Simulation summary

- hydrogen-terminated Si(001)-2×1 surface with one germanium atom on the nearest equivalent top-layer site that is not bonded to the reacting site, reaction H* + H* → H2(g) (recombinative desorption) at the two atoms of one dimer (Si-H and Si-H), surface cell area 2.36 nm²: r2SCAN+rVV10 (remark: this method missed its lab check on barriers) activation barrier 2.68 eV, reverse barrier (from the adsorbed products) 0.51 eV
- NiSi in Pnma, Ti on Ni's site, rich limits set by the pure elements or spontaneous vacancies, ignoring other compounds: RPBE on r2SCAN geometries (remark: not checked against measurements) solution energy (Ni-rich, Ti from bulk Ti) 1.19 eV, solution energy (Si-rich, Ti from bulk Ti) 0.26 eV
- P-covered RhAl(110) surface with Al/Rh termination (atomic P adlayer), 1.01 nm² surface supercell: RPBE//rev-vdW-DF2 (remark: not checked against measurements) mean formation energy per adsorbate (13.8 per nm², against PH3(g) and H2(g)) -0.24 eV, mean formation energy per adsorbate (14.8 per nm², against PH3(g) and H2(g)) -0.17 eV, mean formation energy per adsorbate (15.8 per nm², against PH3(g) and H2(g)) -0.10 eV
- amorphous TiO2 with 4.1 OH per nm², tetrakis(tert-butoxo)hafnium adsorbed, 1.46 nm² cell: r2SCAN+rVV10 (remark: crowded by its periodic images; one patch of a glass that a learned potential made) change in the cell's dipole moment on adsorption (positive if its positive end points outward) 0.30 e Å, zero-point correction to the adsorption energy 0.11 eV, harmonic entropy of adsorption (250 °C, 1 bar) -271 J/(mol K)
- amorphous mixed oxide of indium, gallium and zinc in the atomic proportions 1:2:1, In atom (bonded to 4 O; to 6 O without the defect; 2.52 Å from the defect) at an O vacancy holding one H (charge +1; as H on metal; the missing O was bonded to 3 In and 1 Ga; nearest metals In at 1.9 Å, In at 2.5 Å, In at 2.6 Å, Ga at 2.7 Å and Zn at 3.0 Å): HSE06 on r2SCAN geometries (remark: such values missed their lab check, which had only other elements; a learned potential made the glass; includes a lasting rearrangement of the glass) quadrupole coupling C_Q of ¹¹⁵In -173 MHz
- regular O atom near the interface of amorphous Al2O3 on β-Ga2O3(-201), 5.4 Å into the amorphous Al2O3 from interface 2, total charge +1, reaction: O-H → H on another O, sought towards the channel's middle: r2SCAN + transition-state theory with a kT/h prefactor (remark: one path at one site in one model; the reactants have a lower arrangement; not checked against measurements) log10 of the zero-point-corrected forward rate per second (at 125 °C) 8.1, log10 of the zero-point-corrected forward rate per second (at 400 °C) 10.3
- Pt in Fm-3m, free-standing 1.25 nm diameter [111] nanowire, 55 atoms per repeat: RPBE on rescaled PBEsol geometries (remark: this method missed its lab check on elements' work functions) work function 5.27 eV
- bcc W(110) / L10 TiAl(101) junction, lowest layer listed first, 12 and 6 surface cells matched, strain within 2.4%, close-packed rows parallel: r2SCAN + Landauer transport (remark: this method missed its lab check on sharp joins of pure metals; an idealized interface; may not be converged; its magnetic state is unsure) specific resistance 2.80 fΩ m², mean electron reflection probability (incident from the lower W) 72.8 %, mean electron reflection probability (incident from the upper TiAl) 51.5 %, Landauer conductance per area 0.2217 ×10¹⁵ S/m²
- single gas-phase pair of neutral Y and Ir atoms, state: lowest found, energy reference: free atoms: scalar-relativistic r2SCAN (remark: not checked against measurements; lacks spin-orbit coupling, which matters here) interaction energy (1.1 Å apart) 138.1 eV, interaction energy (1.2 Å apart) 83.16 eV, interaction energy (1.3 Å apart) 48.95 eV, interaction energy (1.4 Å apart) 27.45 eV, interaction energy (1.5 Å apart) 13.94 eV, interaction energy (1.6 Å apart) 5.538 eV
- the reaction MoOCl3* → MoCl3* + O* on Mo(110): rev-vdW-DF2 (remark: this method puts whole depositions too far uphill) reaction energy (each species adsorbed separately) 0.12 eV
- AA-stacked bilayer 1T-SnS2, site letters run upward through the stack, cations lowercase and anions uppercase: HSE06 on r2SCAN+rVV10 geometries (remark: not checked against measurements) computed band gap 2.40 eV
- α-quartz SiO2, substitutional Br impurity at the O site (BrO): HSE06 hybrid DFT (remark: the host's gap may be too narrow; this method missed its lab check) transition level above valence band (+1/-1) 5.45 eV, transition level below conduction band (+1/-1) 2.38 eV
- amorphous mixed oxide of indium, gallium and zinc in the atomic proportions 5:1:6, Zn atom (neighbours O at 1.98, 1.98, 2.04, 2.08 and 2.43 Å; nearest metal Zn at 2.90 Å), defect-free quenched configuration #4: r2SCAN meta-GGA (remark: not checked against measurements; a learned potential made the glass) initial-state Zn 1s binding-energy shift (relative to its element's mean in the defect-free film) 0.11 eV
- AlF3 in its bulk form in R-3c, etch reaction AlF3(s) + 2 CH3SH(g) → AlF(SCH3)2(g) + 2 HF(g): r2SCAN+rVV10 overall reaction energy per atom removed 4.92 eV
- the gas-phase dissociative electron attachment e⁻ + PtO(OH) → PtO⁻ + OH: PBE0-D3(BJ)//ωB97X-D3(BJ) (remark: not checked against measurements) thermochemical threshold energy at 0 K 1.27 eV
- N on S's site in free-standing monolayer MoS2 (2H) under 2% biaxial compression: r2SCAN+rVV10+SOC (remark: such values missed their lab check) transition level above valence band (+1/0) -0.32 eV, transition level below conduction band (+1/0) 2.25 eV, transition level relative to the vacuum level (+1/0) -6.35 eV, transition level above valence band (0/-1) 0.79 eV, transition level below conduction band (0/-1) 1.13 eV, transition level relative to the vacuum level (0/-1) -5.24 eV
- one Mn atom on substrate-free monolayer 1H-MoTe2 with an isolated O_Te point defect in the top Te sublayer: rev-vdW-DF2 on r2SCAN+rVV10 geometries (remark: the same calculation in r2SCAN+rVV10 missed its lab check) binding energy (at its deepest site, against the free atom, positive if bound) 2.08 eV, energy relative to the free atom (at the transition state for passing through) -0.46 eV, energy relative to an adatom on the pristine sheet (at its deepest site) -1.50 eV, energy relative to an adatom on the pristine sheet (at the transition state for passing through) 0.11 eV
- β-Si3N4(0001) with 6.0 Cl and 6.0 NH per nm², band of the N-H stretch of weakly hydrogen-bonded NH bonded to two Si (9 modes per cell), 1.5 nm² supercell: rev-vdW-DF2 (remark: such values missed their lab check in r2SCAN+rVV10) harmonic wavenumber (intensity-weighted mean) 3406 cm-1
- tetragonal (P42/nmc) HfO2 with Zr on 75% of the cation sites, the dopants occupying adjacent cation planes in turn, normal to the c axis of the polar phase, Zr24Hf8O64 cell at its equilibrium lattice parameters: r2SCAN+rVV10 shortest edge of the pseudocubic cell 5.073 Å, middle edge of the pseudocubic cell 5.073 Å, longest edge of the pseudocubic cell 5.195 Å
- an α-In2Se3-type monolayer of In2S3, at -2% biaxial strain, uniform polarization reversal at fixed lattice, starting with the fourfold metal below and sixfold above, s is the path length over all atoms: r2SCAN+rVV10 (remark: not checked against measurements) energy relative to the start at s = 2.82 Å -84.2 meV per 5-atom cell, energy relative to the start at s = 3.26 Å -67.6 meV per 5-atom cell, energy relative to the start at s = 3.61 Å -30.7 meV per 5-atom cell, energy relative to the start at s = 4 Å 2.0 meV per 5-atom cell, energy relative to the start at s = 4.42 Å 12.3 meV per 5-atom cell, energy relative to the start at s = 4.93 Å 4.8 meV per 5-atom cell
- amorphous Al2O3 on cubic bixbyite In2O3(001), O atom (bonded to 1 Al at 1.73 Å and 2 In at 2.16 to 2.23 Å; 0.2 Å into the amorphous Al2O3 from the interface) in a stack: r2SCAN ΔSCF on HSE06 geometries (remark: atoms' shifts narrowly missed their lab check; one small model of the interface; includes this model's interface dipole) core-level O 1s binding-energy shift (relative to the mean line inside the bixbyite In2O3) -0.21 eV
- bare TiN(100), reaction CF3COOH → O2CCF3* + H* (with the H going to the surface's N), 1.16 nm² cell, gas at 10 Pa: transition-state theory on rev-vdW-DF2//r2SCAN+rVV10 (remark: this method missed its lab check on sticking probabilities; no saddle was found; the product can fall back, so it assumes a further step that takes 1 s) log10 of the net rate per site in s⁻¹, ignoring competing reactions (150 °C) 4.4, log10 of the net rate per site in s⁻¹, ignoring competing reactions (250 °C) 2.9, log10 of the net rate per site in s⁻¹, ignoring competing reactions (350 °C) 0.2, log10 of the net rate per site in s⁻¹, ignoring competing reactions (450 °C) -1.7
- gaseous Si(CH2SiMe3)F3, name: trifluoro(trimethylsilylmethyl)silane: B2GP-PLYP-D3(BJ)//ωB97X-D3(BJ) (remark: not checked against measurements) vertical ionization energy 10.78 eV, adiabatic ionization energy 9.59 eV
- antipolar Pbca phase of Hf0.5Zr0.5O2 with 6.25% Ge substitution on the cation sublattice, epitaxial constraint: polar phase (111), biaxial strain -1%, orientation of lowest energy for this phase, 1 SQS, Hf15Zr15Ge2O64: r2SCAN+rVV10 effective coordination number of O 3.4, mean bond length of O 2.119 Å
- H atom transfer from adsorbed CH3OH to the Al-terminated θ-CuAl2(001) surface, leaving CH3O*: rev-vdW-DF2 O-H distance in the transition state (breaking bond) 1.33 Å, magnitude of the transition state's imaginary frequency (rigid slab) 1238 cm-1, net Bader charge on the adsorbate in the transition state -1.03 e, zero-point correction to the forward barrier -0.19 eV
- decomposition of adsorbed SiH3Cl to adsorbed SiH2Cl and adsorbed H on the silicon-terminated (10-11) face of hexagonal MoSi2: RPBE//rev-vdW-DF2 (remark: the saddle is mainly another motion than the bond's breaking; further bonds break past the saddle; the reactant is unbound in this method, so this means little) activation barrier from the adsorbed reactant 0.36 eV
- transition state of the gas-phase silylation Ni(tmeda)Cl2 + Si2H6 → Ni(tmeda)(SiH3)Cl + SiH3Cl, triplet path; tmeda: tetramethylethylenediamine: ωB97X-D3(BJ) magnitude of the imaginary frequency 226 cm-1, Ni-Si distance (additional bond between the two reactants) 2.42 Å, Ni-Si Mayer bond order (additional bond between the two reactants) 0.38, Ni-H distance (additional bond between the two reactants) 1.88 Å, Ni-H Mayer bond order (additional bond between the two reactants) 0.20, total Hirshfeld charge on the first reactant's atoms 0.09 e
- clean Si(100)-p(2×2) buckled-dimer surface after addition of 13.5 F atoms per nm², recoil ejection of F from the surface, outermost F atom with 1 F-Si bond to the surface, recoil along the outward surface normal, 1.18 nm² cell, 0 K: r2SCAN molecular dynamics (remark: this method missed its lab check on differences between elements' cohesive energies; from the kinematics of one elastic head-on hit from behind, so not a sputtering threshold) minimum He ion energy to give the threshold recoil 12.9 eV, minimum Ne ion energy to give the threshold recoil 7.43 eV, minimum Ar ion energy to give the threshold recoil 8.50 eV, minimum Kr ion energy to give the threshold recoil 12.3 eV, minimum Xe ion energy to give the threshold recoil 16.8 eV, minimum electron energy to give the threshold recoil 60.7 keV
- the aqueous cleavage of the Si-O bond of Si(OSiH3)(OH)2-OSiH3 (a cluster model of SiO2) by acid hydrolysis with H3O⁺, 3 further explicit waters, etchant at 1 mol/L, a second alternative to the lowest path found, associative path: ωB97M-V/C-PCM//B3LYP-D4 (remark: this method missed its lab check; probably too high, as the hydronium must stay beside the bond) Gibbs energy barrier at 25 °C (largest rise from the reactants or any minimum reached first) 99.5 kJ/mol
- P substituting for Al at the Σ5 (310)[001] symmetric tilt grain boundary in L12 Al3Sc, 1.89 solute atoms per nm²: PBEsol + Landauer transport (remark: the same calculation in r2SCAN missed its lab check on pure metals' clean boundaries; may not be converged) specific resistance added to the clean boundary's 0.33 fΩ m², specific resistance 2.09 fΩ m², mean electron reflection probability 54.8 %, Landauer conductance per area 0.2626 ×10¹⁵ S/m²
- amorphous InGaZnO4 (cooled at 3 K/ps), O atom (neighbours Ga at 1.83 Å (which has 4 O), Ga at 1.85 Å (4 O), Zn at 1.97 Å (4 O)), defect-free, quenched sample 3, 1 eV broadening, energy scale calibrated to ZnO's measured peak: r2SCAN with a full core hole (remark: not checked against measurements; a learned potential made the glass) peak cross-section of the O K-edge absorption (1st of 3 peaks) 1.37 Mb, peak cross-section of the O K-edge absorption (2nd of 3 peaks) 0.88 Mb, peak cross-section of the O K-edge absorption (3rd of 3 peaks) 0.41 Mb
- the reaction SiCl* → Cl* + Si* on Si-terminated PtSi(011) (axes b < a < c): rev-vdW-DF2 (remark: this method missed its lab check) activation barrier from the adsorbed reactant 0.35 eV